Computed values

We ran RPBE ΔSCF on r2SCAN+rVV10 geometries on a surface Ru atom (bonded to 9 Ru, and to N of the adsorbate; 1.2 Å below the adsorbate-free surface's top heavy atom) beside intact adsorbed NH2 on Ru(0001)-(2×2) with 0.25 ML of O in hcp sites (adsorbate coverage of 0.99 per nm²) and found that its Ru 3d5/2 binding energy (referenced to the Fermi level, calibrated to one measured line) is 279.77 eV and its Ru 3d5/2 core-level shift with respect to the substrate line is -0.23 eV.